Simulation summary

## Ni3TeO6-type Mn2FeWO6, neutral antisite manganese on the tungsten sublattice (Mn_W), 40 atoms/cell
r2SCAN meta-GGA results
mean radial displacement of the defect's first coordination shell (positive outward): 0.007 Å
displacement d_max of the most displaced host atom: 0.139 Å

## ordered Si0.5Ge0.25Sn0.25 [Pmm2], neutral silicon monovacancy (V_Si) (next to 2 Ge and 2 Si), biaxially strained by +1.5% in the (001) plane (tetragonal {001}), cell of 32 atoms
DFT (PBEsol) results
mean radial displacement of the defect's first coordination shell (positive outward): -0.345 Å
displacement d_max of the most displaced host atom: 0.511 Å